DFT results

formula  space group  system  functional  remark  result
Cd$_2$SeTe  R3m, rhombohedral  -  r2SCAN meta-GGA  -  density 5.596 g/cm³; mean distance to the nearest neighbour 2.705 Å; lattice constant a 4.490 Å; lattice constant c 22.00 Å; mean distance from the Cd site to its 4 nearest neighbours 2.752 Å
KZrPO5  C2/c  on the lattice of AgZrPO5  HSE06+BSE  -  binding energy of the lowest direct exciton 1.533 eV; energy of the lowest bright exciton 4.616 eV; refractive index at 589 nm with excitons 1.882
cuprite copper(I) oxide  -  +0.75% uniaxial strain parallel to [111]  PET-OMAD-S (machine-learned potential)  -  energy relative to the unstrained cell 0.101 meV/atom; uniaxial stress, positive in tension 0.288 GPa
LaFBr2  P63/mmc  -  PBEsol+D3(BJ)  doubtful: it relaxed to a cell whose proportions differ from the given one's by over 8%  computed smallest direct gap 3.378 eV
InB$_3$N$_4$  Cm, monoclinic  -0.5% (001) biaxial strain  evGW@r2SCAN  -  computed band gap 1.81 eV
SrMgS$_2$  P4/mmm, tetragonal  -  WC  -  hole mass (harmonic mean over directions) 0.430 m_e
Ir$_6$Cu$_3$Mg$_2$Zn  Cmm2, orthorhombic  -  HSE06 hybrid DFT  -  formation energy -0.07 eV per atom
Si$_5$C$_2$Ge$_3$  R3m, rhombohedral  under 6 GPa pressure  DFT-LDA  -  density of states within about 0.2 eV of the Fermi level 0.170 states/eV per atom